A C atom (in C2H5O; bonded to 2 H, O and C) of reacted Si(OEt)4 (split into C6H15O3Si (on Hf and O) and C2H5O (on Hf)) on surface-fluorinated monoclinic HfO2(001) bearing 7.6 bridging fluorine atoms per square nanometer (coverage 0.95 per nm²) was studied in r2SCAN ΔSCF on r2SCAN+rVV10 geometries (remark: not checked against measurements; one of several forms of this termination; the surface is metastable, as it has a lower form; other products may be lower), where its core-level C 1s binding-energy shift (relative to C bonded to 2 H, O and C in gaseous Si(OEt)4) equals -0.51 eV, its initial-state part of the C 1s shift (relative to C bonded to 2 H, O and C in gaseous Si(OEt)4) equals 0.70 eV and its final-state (screening) part of the C 1s shift (relative to C bonded to 2 H, O and C in gaseous Si(OEt)4) equals -1.21 eV.
A C atom (in C8H21HfN2O; bonded to 2 H, N and C; one of 4 alike) of the adsorbed product of the step O-Hf(NEt2)3* + H2O → O-Hf(NEt2)2(OH)* + HNEt2 (earlier: Hf(NEt2)4 binds at O-H and loses NEt2 as HNEt2) on (101) surface of α-cristobalite SiO2 with a single-silanol density of 4.9 nm⁻² (coverage 0.61 per nm²) was studied in PBEsol ΔSCF on r2SCAN+rVV10 geometries (remark: not checked against measurements; the product may have lower forms), where its core-level C 1s binding-energy shift (relative to C bonded to 2 H, N and C in gaseous Hf(NEt2)4, a mean over 8 such atoms) equals -0.14 eV.